formula & symmetry & case & functional & remark & result & experimental value \\
\hline
rhombohedral BaSrOS & R3m, no. 160 & - & DFT-PBE & - & Debye temperature from elastic constants 250.9 K & - \\
tetragonal copper manganese gallium selenide (Cu$_2$MnGaSe$_4$) & I$\bar{4}$, no. 82 & -1.6% biaxial strain in the (001) plane & DFT-PBEsol & - & DOS within ~0.2 eV of E$_F$ 0.327 states/eV per atom; spin polarization near the Fermi level 99.29 %; maximum site-projected spin moment 4.030 μ_B & - \\
monoclinic ordered MgS$_{0.75}$Te$_{0.25}$ & Pm, no. 6 & +1.5% uniaxial strain along [010] & PW91 & - & m$_e$* 0.23 mₑ & - \\
Mg4ReN4 & P-43m & - & DFT-PBEsol & - & lattice parameter a 4.818 Å; density 5.040 g/cm³; mean nearest-neighbour distance 2.065 Å & - \\
orthorhombic magnesium cadmium selenide (MgCd$_2$Se$_3$) & Imm2, no. 44 & - & SCAN & - & harmonic mean of the directional hole effective masses 0.385 mₑ & - \\
Sn$_2$CO$_2$ & - & 2D sheet, +6% biaxial strain in its plane & HSE06@PBE & - & electron affinity χ 5.76 eV & - \\
rhombohedral AlF$_3$ & - & - & RPBE & - & m$_e$* 0.83 mₑ & - \\
monoclinic zinc copper tin oxide (ZnCuSn$_2$O$_6$) & Cm, no. 8 & - & PW91 & - & magnetization M 0.10 μB/atom & - \\
monoclinic zirconium titanium hafnium silicide (Zr$_2$Ti$_2$Hf$_3$Si$_5$) & C2, no. 5 & at 6 GPa & DFT-r2SCAN & - & theoretical bandgap 0.00 eV & - \\
tetragonal potassium lanthanum zirconium oxide (KLaZr$_2$O$_6$) & I$\bar{4}$2m, no. 121 & +2.4% biaxial strain in the (001) plane & r2SCAN+rVV10 & - & m$_e$* 1.28 mₑ & - \\
Zn5SeTe4 & R3m & - & DFT-PBE & - & harmonic mean of the directional hole effective masses 0.175 mₑ & - \\
rhombohedral LaOF & - & - & GW (G₀W₀@PBE) & - & theoretical lowest direct band-gap energy E$_{dir}$ 7.037 eV & - \\
InAlSb2 & P3m1 & - & DFT-PBEsol & - & theoretical bandgap 0.33 eV & - \\
tetragonal intermetallic SrAl$_4$ & I4/mmm, no. 139 & - & DFT-r2SCAN & - & DOS within ~0.2 eV of E$_F$ 0.228 states/eV per atom & - \\
rhombohedral Sb$_3$AsSe$_3$ & R3m, no. 160 & -1.2% uniaxial strain along [1-100] & DFT (LDA) & doubtful & m$_e$* 1.59 mₑ & - \\
orthorhombic Al$_3$AsSb$_2$ & Imm2, no. 44 & - & GW (G₀W₀@PBE) & - & theoretical bandgap 1.69 eV & - \\
cubic iron silicide (Fe$_3$Si) & Fm$\bar{3}$m, no. 225 & - & AM05 & - & magnetization M 1.22 μB/atom & saturation moment per atom 1.15 μB (D0_3, polycrystal, 300 K, MPMS magnetometry) \\
monoclinic hafnium tantalum carbide (HfTa$_2$C$_3$) & C2/m, no. 12 & +1.5% uniaxial strain along [010] & DFT-PBE & - & DOS within ~0.4 eV of E$_F$ 0.284 states/eV per atom; ΔE vs. the undeformed cell 3.755 meV/atom; uniaxial stress σ (positive in tension) 6.988 GPa & - \\
aluminum sulfide (AlS) & - & 2D sheet, on the lattice of AlSe & LAK & - & ionisation energy 5.58 eV & - \\
monoclinic ordered SnSe$_{1.25}$S$_{0.75}$ & Cm, no. 8 & +0.5% uniaxial strain along [100] & r2SCAN+D3(BJ) & doubtful & harmonic mean of the directional hole effective masses 0.741 mₑ & - \\
hexagonal zirconium rhenium selenide (ZrReSe$_4$) & P$\bar{6}$m2, no. 187 & +1.6% uniaxial strain along [11-20] & rev-vdW-DF2 & - & DOS within ~0.2 eV of E$_F$ 0.592 states/eV per atom & - \\
hexagonal scandium indium gallium oxide (ScIn$_2$GaO$_6$) & P$\bar{6}$m2, no. 187 & - & DFT-PBE & - & total (electronic + ionic) dielectric constant 15.3 & - \\
trigonal Ga$_3$Al$_3$N$_5$P & P3m1, no. 156 & -1% uniaxial strain along [1-100] & DFT-PBE & - & ⟨ε$_⊥$⟩ 0.230 % & - \\
orthorhombic ordered Ge$_{0.5}$Si$_{0.5}$O$_2$ & Cmmm, no. 65 & +2% biaxial strain in the (001) plane & mBJ & - & harmonic mean of the directional hole effective masses 1.532 mₑ & - \\
MnCoNi2 & Pmm2 & -4.5% biaxial strain in the (001) plane & AM05 & - & magnetization M 1.00 μB/atom & - \\
LiRh2As & Fm-3m & at 12 GPa & optB88-vdW & - & DOS within ~0.2 eV of E$_F$ 0.539 states/eV per atom; average v$_F$ 2.925 10⁵ m/s & - \\
orthorhombic ordered Ga$_{0.5}$Al$_{0.5}$P$_{0.5}$As$_{0.5}$ & Pmm2, no. 25 & -0.5% biaxial strain in the (001) plane & DFT-PBEsol & - & lattice parameter a 3.917 Å; cell length b 3.918 Å; length of lattice vector c 16.73 Å; density 3.930 g/cm³; mean nearest-neighbour distance 2.395 Å; distance from phosphorus to the closest atom in its first coordination shell 2.375 Å & - \\
monoclinic titanium tin nitride (Ti$_5$SnN$_6$) & C2/m, no. 12 & - & SevenNet-0 (machine-learned potential) & - & ΔH$_f$ -1.31 eV/atom & - \\
tetragonal tantalum vanadium sulfide (TaVS$_5$) & I4mm, no. 107 & - & DFT-PBEsol & - & DOS within ~0.2 eV of E$_F$ 0.599 states/eV per atom & - \\
orthorhombic hafnium titanium niobium nitride (Hf$_2$TiNb$_2$N$_5$) & Immm, no. 71 & +1.5% biaxial strain in the (010) plane & DFT-PBEsol & - & theoretical bandgap 0.00 eV & - \\
SnPb2S3 & I4/mmm & +1.5% uniaxial strain along [001], other dimensions held & DFT-PBE & - & ΔE vs. the undeformed cell 2.159 meV/atom; uniaxial stress σ (positive in tension) 1.688 GPa & - \\
rhenium molybdenum sulfide (ReMoS$_4$) & - & 2D sheet, -0.8% uniaxial strain in its plane, at right angles to a shortest lattice vector & DFT-r2SCAN & - & vacuum work function 4.57 eV & - \\